alpha-Ti, Zr_Ti by RPBE (remark: the same calculation in PBEsol missed its lab check) -> V_rel 6.2 Å^3, formation energy sensitivity to equibiaxial tensile strain in the (001) plane, ∂E_form/∂ε -52 meV/%, ∂E_form/∂ε for [100] uniaxial loading with free lateral relaxation, tensile strain positive -16 meV/%
monoclinic HfO2 (space group P21/c), interstitial Ag, in the lowest form on its migration path by DFT-HSE06 (remark: a rival form or path lies close; not checked against measurements) -> charge-state +1 relaxation volume, Fermi level pinned to the valence band edge 11.1 Å^3, defect relaxation volume in charge state +1 at EF = E_CBM 11.1 Å^3
Mo₅Si₃ (space group I4/mcm, No. 140), off-center substitutional N at the Mo site, Mo 4b site by DFT-r2SCAN -> ΔV_rel, 192-site supercell -3.5 Å^3, shortest defect–Si distance 1.84 Å, N defect-atom offset from the site center, Δr 1.34 Å, Q_Bader(N), defect atom -1.58 e
alpha-quartz GeO₂, Al_Ge, ground-state structure at each charge state q by HSEsol (remark: not checked against measurements) -> charge-state -1 relaxation volume, Fermi level pinned to the valence band edge 3.8 Å^3, defect relaxation volume in charge state -1 at EF = E_CBM -3.3 Å^3, dE_f/dε_∥ ((001) biaxial strain, tension positive, charge state -1, EF = E_VBM) -26 meV/%, strain derivative of the defect formation energy for uniaxial stress along [100] (tensile strain positive), charge state -1, EF at the VBM, minimum over defect orientations -13 meV/%, strain coefficient of the formation energy (tension positive) for uniaxial loading along [100] with free lateral relaxation, most positive over orientations, charge -1, Fermi level at EV -2 meV/%
C (space group Fd-3m), Al on C's site next to O on C's site, in its lowest form at each charge by DFT-r2SCAN -> charge-state -1 relaxation volume, Fermi level pinned to the valence band edge 11.5 Å^3, defect relaxation volume in charge state -1 at EF = E_CBM 10.7 Å^3, lowest (most negative or least positive) strain derivative of the formation energy among defect orientations, (001) biaxial tension, charge state -1, Fermi level at the valence band maximum -712 meV/%, max. slope of formation energy vs. (001) biaxial tensile strain across orientational variants of the defect, q = -1, EF = VBM -314 meV/%, strain derivative of the defect formation energy for uniaxial stress along [110] (tensile strain positive), charge state -1, EF at the VBM, minimum over defect orientations -459 meV/%, strain coefficient of the formation energy (tension positive) for uniaxial loading along [110] with free lateral relaxation, most positive over orientations, charge -1, Fermi level at EV -90 meV/%
ZrN (space group Fm3̄m, No. 225), interstitial H diffusion, rate-limiting transition state for 3D diffusion, H with 2 Zr and 2 N neighbors by DFT-r2SCAN (remark: rough, from a coarse k-mesh) -> V_rel 5.0 Å^3
fcc Au, W_Au–v_Au center, in the most stable geometry along its diffusion pathway by DFT-r2SCAN (remark: the same calculation in PBEsol missed its lab check) -> V_rel -8.7 Å^3
FeSi-type CoSi, Y_Co by DFT-PBEsol (remark: not checked against measurements) -> V_rel 19.6 Å^3, formation energy sensitivity to equibiaxial tensile strain in the (001) plane, ∂E_form/∂ε -360 meV/%, ∂E_form/∂ε for [100] uniaxial loading with free lateral relaxation, tensile strain positive -129 meV/%